[DFT (r2SCAN)] interstitial hydrogen close to the interface between Al2O3 and GaN(0001), 0.8 Å into the GaN from interface 2, the N face, (000-1), of GaN against Al2O3, bonded to 1 N at charge +1, bonded to 3 Al at charge -1 (remark: one site in one model; the H stays a proton, with its electrons on the stack's own atoms; its depth differs with its charge; the same calculation in HSE06 missed its lab check): spacing of the (q/q−1) and (q+1/q) charge transition levels, U_eff = ε(q/q−1) − ε(q+1/q), at q = 0 = -3.06 eV
[r2SCAN on r2SCAN+rVV10 geometries] β-Si3N4(0001) surface with 6.0 NH2 and 6.0 NH groups per nm², O atom (in C6O6W; bonded to C, and to Si of the surface) of reacted W(CO)6 (turned into C6H2NO6W (with NH2 from the slab, on Si)), coverage 0.67 per nm² (remark: other products may be lower): Q_Bader of O (ground state) = -1.42 e, Bader charge of O with the core hole (hole charge included) = -0.84 e, gain in QTAIM electron population of the adsorbate due to the core hole (exaggerates the charge transfer) = 0.25
[r2SCAN ΔSCF on r2SCAN+rVV10 geometries] pristine iridium (111) substrate, surface Ir atom (bonded to 9 Ir, and to N of the adsorbate; 0.1 Å above the adsorbate-free surface's top heavy atom) beside intact adsorbed NH3, coverage 0.98 per nm²: Ir 4f7/2 BE (vs. EF, one-point calibration to experiment) = 60.74 eV, iridium 4f7/2 core-electron binding energy shift (ΔCEBE) from the same level in the substrate = -0.07 eV, initial-state Ir 4f7/2 chemical shift referenced to the substrate signal = -0.17 eV, final-state (screening) contribution to the Ir 4f7/2 binding energy shift from the substrate line = 0.10 eV
[r2SCAN-D4//ωB97X-D3(BJ)] gas-phase dissociative ionization e⁻ + SiMeBr3 → SiMeBr2⁺ + Br + 2 e⁻ (remark: not checked against measurements): thermodynamic threshold energy at 0 K = 11.10 eV
[transition-state theory on HSE06-D3(BJ)//r2SCAN+rVV10] low-cristobalite SiO2(101) carrying 4.9 Si-H moieties per nm², reaction Ru(tmm)(CO)3 → Ru(tmm)(CO)2* + CO (Ru(tmm)(CO)3 = tricarbonyl(trimethylenemethane)ruthenium), 1.63 nm² cell, gas at 10 Pa (remark: r2SCAN+rVV10 missed its lab check on sticking probabilities; a higher saddle may lie on the way): Arrhenius parameter Ea for the rate constant from the adsorbed state at 250 °C = 1.86 eV, log10 of the rate constant from the adsorbed state in s⁻¹ at 250 °C = -4.1, log10 of the fraction of impinging molecules that react at 250 °C = -17.3
[rev-vdW-DF2] MoOCl3 on Si-terminated Mo3Si(110): closest Mo(ads)–Si(surf) contact = 2.48 Å, shortest Mo(adsorbate)–Mo(surface) bond length = 2.63 Å, closest Cl(ads)–Mo(surf) contact = 2.59 Å, closest Cl(ads)–Si(surf) contact = 2.39 Å, closest O(ads)–Si(surf) contact = 1.74 Å, closest O(ads)–Mo(surf) contact = 2.15 Å
[ωB97M-V//ωB97X-D3(BJ)] the gas-phase reaction Si(CH3)2(N(CH3)2)2 + SiH3NHSiH3 → Si(CH3)2(N(CH3)2)(N(SiH3)2) + HN(CH3)2, second reactant: a molecular model of an imide bridge; surface modeled: silicon nitride (remark: not checked against measurements): 298 K activation enthalpy for the singlet channel measured from the separated-reactant asymptote = 100.4 kJ mol⁻¹
[hybrid DFT (HSE06)] Si(001)/SiO2/Hf0.5Zr0.5O2 stack, Si atom (bonded to 1 O at 1.66 Å and 2 Si at 2.31 to 2.32 Å; 0.0 Å from the defect's centre; 0.6 Å into the Si from the Si/SiO2 interface at the channel's upper face) at a Si dangling bond (backed by two Si and one O) (charge 0; spin moment 1 μB; 0.6 Å into the Si from the Si/SiO2 interface at the channel's upper face) in a stack (remark: one small model of the interface): net charge on Si from ground-state IAO population analysis = 0.52 e
[r2SCAN+rVV10] one Mo atom on free-standing monolayer 1T-TiS2 with two S vacancies, one in each face and as close as they can be, at the transition state for passing through: ΔE_def(sheet) = 0.93 eV
[r2SCAN+rVV10] monoclinic (P21/c) HfO2 with Al on 12.5% and Ce on 6.25% of cation sites and compensating vacancies on 3.12% of O sites, stress-free, one quasi-random Hf26Al4Ce2O62 cell (remark: not checked against measurements): smallest pseudocubic lattice constant = 5.083 Å, middle pseudocubic lattice parameter = 5.125 Å, largest of the three pseudocubic cell lengths = 5.279 Å
[LAK ΔSCF on r2SCAN geometries] amorphous HfO2 and amorphous SiO2 between TiN(001) electrodes with 1.7 more O per nm², O atom (bonded to 2 Hf at 1.91 to 1.97 Å with an angle of 135°; 4.7 Å into the amorphous HfO2 from the electrode's outer plane) in a stack (remark: atoms' shifts narrowly missed their lab check; one small model of the interface; the oxide's binding energies are probably too high): O 1s BE (vs. EF, calibrated to one measured line) = 530.99 eV
[r2SCAN+rVV10] H2O2/MgO(100), clean surface, coverage 0.71 per nm², intact: surface deformation energy = 0.15 eV, adsorbate deformation energy = 0.16 eV, interaction energy of the strained adsorbate and surface in the distortion/interaction analysis = -1.38 eV, nonlocal correlation contribution to the adsorption energy (dispersion) = -0.15 eV, ΔZPVE upon adsorption = 0.06 eV, highest harmonic vibrational frequency of the adsorbate = 2810 cm^-1